crystal; space group; system; functional; calculated energy band gap [eV]
MgZnS2; Cm; +2.4% biaxial strain in the (001) plane; MS2; 3.0
Ga4Te2SeS; P3m1; P3m1 order with 0% unlike pairs; HSEsol; 1.1